A (321)-oriented surface of C16 NiZr2 (I4/mcm) (no spin) was studied in r2SCAN, where its surface energy equals 1.99 J/m2. Within r2SCAN, In3AgBa2 (Cm) (remark: the magnetic order is undecided) is found to have a largest atomic moment of 0.05 μB, a magnetisation of 0.02 T and a size of the spin polarisation at Fermi level of 15 %. Within r2SCAN, a (103)-oriented surface of AlCuLi (Imma) is found to have a work function of 4.02 eV. Within HSE06, IrLa3O6 (R-3c) is found to have an energy of formation of -2.80 eV/atom. Within r2SCAN, the (010) surface of SrPoO3 (Pna21) is found to have an ionization energy of 4.75 eV. NiAs-type IrSb was studied in r2SCAN, where its bulk modulus equals 178 GPa. Within r2SCAN, α-domeykite (Cu3As) is found to have a bulk modulus of 113 GPa. Within r²SCAN+rVV10, InTlCl2 (Fm-3m) is found to have a shear modulus of 11 GPa and a Young's modulus of 30 GPa.